Computed values

* In₂W₃O₁₂ (indium tungstate) (Pbcn, no. 60): r²SCAN highest mode slope 3.8 cm-1/GPa, highest mode Gruneisen parameter 0.11, bulk modulus 29 GPa